harmonic transition-state theory on rev-vdW-DF2 gives the reaction SiH2Cl2* → SiH2Cl* + Cl* on Si-terminated CoSi2(111) precovered with 6.3 CH2CHCH2 per nm² (1.12 nm² cell) (remark: this method missed its lab check on clean surfaces' barriers; the surface itself rearranges; the layer rearranges into a higher form than its reference, and a lower one may exist; the search may have missed a lower arrangement of the layer; only an estimate, as no saddle converged) a base-10 logarithm of the forward reaction rate constant in s⁻¹ at 200 °C of -62.5, a base-10 logarithm of the forward reaction rate constant in s⁻¹ at 300 °C of -49.7, a base-10 logarithm of the forward reaction rate constant in s⁻¹ at 400 °C of -40.7 and a log₁₀(k_−1/s⁻¹), reverse step, per site with θ = 1 for each reacting adsorbate, T = 300 °C of -41.1. ωB97X-D3(BJ) predicts that the saddle point of the gas-phase Al(CH3)3 + c-(OSiH2OSiH2OSiH2OSiH2) → Al(OSiH2OSiH2OSiH2OSiH2CH3)(CH3)2 reaction (singlet path; second reactant: a molecular model of a siloxane ring of four Si; surface modeled: silica) has a breaking Al–C bond length of 2.20 Å, a Mayer bond order for the Al-C bond being cleaved of 0.45, a breaking Si–O bond length of 1.86 Å, a Mayer bond order for the Si-O bond being cleaved of 0.62, a forming Al–O bond length of 1.81 Å and a Mayer's bond order for the nascent aluminum-oxygen bond of 0.67.